First-principles data

Within r2SCAN, trigonal Ac3AlCu2O9 [No. 164] is found to have a ΔE_hull of 28 meV/atom, a cohesive energy Ec of 5.86 eV per atom, a crystallographic density Dx of 9.13 g/cm3 and a formation enthalpy with spin-orbit coupling of -2.684 eV per atom. Within r2SCAN, orthorhombic Hf7Sc [No. 71] is found to have a spectral reflectance R(λ) at 450 nm of 54 %, a spectral reflectance R(λ) at 550 nm of 56 %, a spectral reflectance R(λ) at 633 nm of 58 % and a spectral reflectance R(λ) at 650 nm of 58 %.